Calculated properties

formula; case; theory; remark; result
Si(111) bearing one H on each top Si atom, 5.2 per nm² of these then exchanged for Cl; one impact of a neutral 50 eV Ar atom, perpendicular incidence, path 1.16 Å from Cl lying 2.0 Å above the top and 1.16 Å from Si lying 0.1 Å below the top, slab temperature 0 K; r²SCAN molecular dynamics; "the slab is thin for this impact; one trajectory, not a mean"; "E_kin of the remaining atoms at the final time step (552 fs) 9.66 eV; ΔE_pot(t_end = 552 fs) 25.72 eV; time-integrated power lost through damping to the surrounding solid at the end of the 552 fs trajectory 12.23 eV"
α-cristobalite SiO2(101) with 4.9 single silanols per nm²; one impact of a neutral 25 eV Ar atom, incident along the normal, aimed at a point 0.1 Å from the highest Si atom, on a line that passes 0.87 Å from O at the top and 1.68 Å from H 0.1 Å above the top, slab at 0 K; r²SCAN molecular dynamics; "the total energy wasn't well conserved; one trajectory, not a mean"; "E_kin of the remaining atoms at the final time step (315 fs) 5.27 eV; ΔE_pot(t_end = 315 fs) 4.46 eV; time-integrated power lost through damping to the surrounding solid at the end of the 315 fs trajectory 13.80 eV"